ZnAl6 [R-3m], neutral Al vacancy (site 2 of 3), 28-atom cell, Al-rich; DFT (LDA) (remark: doubtful: it includes the strain energy of another functional's geometry); formation energy: 1.00 eV
orthorhombic Ba₂SrTi₃O₉ [Pmm2, #25], neutral Ba vacancy, pure-element reservoirs, 30-atom supercell; MACE-MPA-0 (machine-learned potential); formation energy: 8.05 eV
trigonal Ga₄Te₂SeS [P3m1, #156], neutral Se vacancy (site 1 of 2), pure-element reservoirs, 48-atom supercell; PET-OMat-S+D3(BJ) (machine-learned potential); formation energy: 2.97 eV
trigonal HfMoN₂ [P3m1, #156], neutral N vacancy, pure-element reservoirs, 36-atom supercell; DFT-PBE (remark: doubtful: it includes the strain energy of another functional's geometry); formation energy: 0.57 eV
trigonal Cu₂InAlO₄ [P3̄m1, #164], neutral In-on-Al antisite defect, pure-element reservoirs, 32-atom supercell; DFT-PBEsol; formation energy: 3.35 eV
TaNb2VO10 [P-4], neutral Ta-on-Nb antisite, 28-atom cell, from the pure elements; AM05 (remark: doubtful: it includes the strain energy of another functional's geometry); formation energy: -0.47 eV
L12 Au3Ag [Pm-3m], neutral Au vacancy, 32-atom cell, Ag-rich; DFT-PBEsol; formation energy: 0.71 eV
trigonal HfTaS₃Se [P3m1, #156], neutral H interstitial, pure-element reservoirs, 24-atom supercell; DFT-r2SCAN (remark: doubtful: it includes the strain energy of another functional's geometry); formation energy: 0.37 eV
tetragonal HfPtBi [I4mm, #107], neutral Hf self-interstitial, pure-element reservoirs, 27-atom supercell; PET-OMat-S (machine-learned potential); formation energy: 1.49 eV
rhombohedral MgZn₅O₆ [R3, #146], neutral O vacancy (site 4 of 4), pure-element reservoirs, 24-atom supercell; PW91 (remark: doubtful: it includes the strain energy of another functional's geometry); formation energy: 3.90 eV
rock-salt TiN, neutral N self-interstitial, 32-atom supercell, Ti-rich conditions; SevenNet-0 (machine-learned potential); formation energy: 6.53 eV
trigonal ordered MoS₁.₅Se₀.₅ [P3m1, #156], neutral S-on-Se antisite defect, pure-element reservoirs, 24-atom supercell; DFT (LDA) (remark: doubtful: it includes the strain energy of another functional's geometry); formation energy: -0.68 eV